Computed values

[r2SCAN] Co4Au2Si7 (space group C2/m): interband ε2 (3 eV) = 14, interband ε2 (5 eV) = 12
[r2SCAN] CaPtF₆ (calcium hexafluoroplatinate(IV)) (space group #163): formation energy = -2.6 eV per atom
[r2SCAN+U+rVV10] (H₃O)Cr(H₅O₂)F₅·2H₂O (space group #7): electron mass (along b) = 0.54 m_e
[r2SCAN] Ni₂Cu₃Zn₄ (space group #12): mean Bader charge (Ni) = -0.25 e, mean Bader charge (Cu) = -0.10 e, mean Bader charge (Zn) = 0.20 e